Mg₂CdZnTe₄ (Cm) (-1.5% uniaxial strain along [010]) was studied in DFT (r2SCAN), where its calculated lowest direct bandgap equals 1.904 eV.